{"compound": "ScCoGe", "space_group": "Pnma", "method": "r²SCAN", "Ge 4p electron count per atom (filled states)": 3.3, "centre of gravity of the occupied Ge 4p states with respect to the Fermi energy [eV]": -3.28}